amorphous InGaZnO4, O atom (bonded to 1 In, 1 Ga and 1 Zn; to 1 In, 2 Ga and 1 Zn without the defect; 2.63 Å from the defect) at an O vacancy holding one H (charge +1; as H on metal; the missing O was bonded to 1 In, 1 Ga and 1 Zn; nearest metals Zn at 2.0 Å, Ga at 2.0 Å, In at 2.5 Å, Ga at 2.7 Å and Ga at 3.1 Å)
functional: r2SCAN
remark: not checked against measurements; a learned potential made the glass; without the cell's charged background, about 0.2 eV higher per unit of positive charge; with the core hole its sign may differ
O 1s XPS binding energy shift (initial-state approximation) referenced to the mean of all O sites in the defect-free film: 0.09 eV
O 1s binding energy shift in the initial-state approximation, relative to the same atom without the defect: 0.13 eV